orthorhombic CuO (copper(II) oxide) (#64) / DFT (LDA) / density of states within about 0.4 eV of the Fermi level 0.728 states/eV per atom
monoclinic NbTiSi$_4$ (#12) / DFT (r2SCAN) / density of states within about 0.4 eV of the Fermi level 0.386 states/eV per atom
monoclinic In$_2$AgBa$_2$O$_6$ (#12) / WC / density of states within about 0.4 eV of the Fermi level 0.211 states/eV per atom
Ta3W6Mo2 (C2/m) / hybrid DFT (HSE06) / density of states within about 0.4 eV of the Fermi level 0.353 states/eV per atom
Mo4ZrSTe9 (Cm) / HISS / density of states within about 0.4 eV of the Fermi level 0.175 states/eV per atom
orthorhombic BiAsTe (#62), fixed BiAsSe cell / r2SCAN+D3(BJ) / density of states within about 0.4 eV of the Fermi level 0.131 states/eV per atom
In2Au4BiSb (Amm2), -0.8% uniaxial strain along [010] / vdW-DF / density of states within about 0.4 eV of the Fermi level 0.383 states/eV per atom
monoclinic Ag$_4$Nb (#12), fixed VAg$_4$ cell / hybrid DFT (HSE06) / density of states within about 0.4 eV of the Fermi level 0.629 states/eV per atom